Formula; Symmetry; Case; Functional; Result
intermetallic WInAl₂; I4/mmm, tetragonal; -; r2SCAN+SOC; V/N 16.6 A^3/atom
Al1 As2 Bi1 In2; Cm, monoclinic; fixed In₂AlAs₂Sb cell; PBEsol0; computed lowest direct bandgap 0.655 eV